Computed values

When the reaction MoH(C5H5)2* + H2 → MoH2(C5H5)2* + H* (with that H on an atom that held the fragment) on amorphous SiO2 with 4.1 OH per nm², carrying the product of O-H* + MoCp2H2 → O-MoH(C5H5)2* + H2 (1.45 nm² periodic slab model) is calculated with optB88-vdW//r2SCAN+rVV10 (remark: not checked against measurements; an approximate top, which may be no true saddle; one patch of a glass that a learned potential made; the precursor's own reaction is doubtful; the slab has a lower form), the activation barrier (from the adsorbed state) is 1.22 eV and the transition-state energy (relative to the separated reactants) is 1.06 eV.

We ran DD-r2SCAN on interstitial Ir in beta-Si3N4 (P63/m) (in its lowest form at each charge) (remark: not checked against measurements) and found that its transition level above valence band (0/-1) is 4.01 eV, its pressure coefficient of the transition level's height above the valence band (0/-1) is 1 meV/GPa and its pressure coefficient of the transition level's depth below the conduction band (0/-1) is 13 meV/GPa.

We ran r2SCAN on vacancy-compensated Sm-doped ZrO2 in the antipolar Pbca structure, 18.8% Sm on cation sites, 4.69% V_O on O sites (no applied stress, one SQS realization with cell contents Zr26Sm6O61) (remark: not checked against measurements; a more distorted form of the stress-free antipolar phase is lower) and found that its shortest edge of the pseudocubic cell is 5.147 Å, its middle edge of the pseudocubic cell is 5.181 Å and its longest edge of the pseudocubic cell is 5.302 Å.

We ran rev-vdW-DF2 on Li interstitial inside the layer of free-standing monolayer 2H-MoTe2 and found that its most stable charge with Fermi level in mid gap is 0.00 e.